Simulation summary

## montroydite (mercuric oxide)
PBE+D3(BJ) results
lowest optical phonon at the zone centre (negative if imaginary): 35.39 cm⁻¹
mean electronic relative permittivity: 6.156
long-wavelength refractive index (mean over directions): 2.481
experiment: refractive index 2.37 (yellow)